DFT results

Hafnium at the indium position (HfIn) in InP3N6 (I-42d, No. 122) was studied in the study of a defect in HSE06 (with r2SCAN's lattice and size correction), where its HSE06 depth of the Hf donor level below the CBM equals 0.86 eV and its distance of the deepest charge transition level from the closer band edge, calculated with HSE06 equals 0.86 eV.

Within the study of a defect in HSE06 (with r2SCAN+rVV10's lattice and size correction), hafnium at the gallium position (HfGa) in GaZnMg2AgTe5 (C2221, No. 20) is found to have a HSE06 depth of the Hf donor level below the CBM of 0.50 eV and a distance of the deepest charge transition level from the closer band edge, calculated with HSE06 of 0.50 eV.

Hafnium at the aluminum position (HfAl) in Al2GaZnSiN5 (P21, No. 4) was studied in a hydrogen-like model (on r2SCAN's band mass) (remark: a hydrogen-like estimate), where its HSE06 depth of the Hf donor level below the CBM equals 0.05 eV and its distance of the deepest charge transition level from the closer band edge, calculated with HSE06 equals 0.05 eV.